First-principles data

## β-Si3N4 (space group P63/m), interstitial Ir, charge +3, atom: Ir with 6 N at 2.27 Å and 6 Si at 2.84 Å, part of the defect
PBEsol ΔSCF on r2SCAN geometries results
remark: such values missed their lab check, which had only other elements; the frozen core may make Ir's shifts too large; less sure, as charge may have moved towards the hole
ΔE_B(Ir 4f) relative to Ir_i (q = -3): 6.58 eV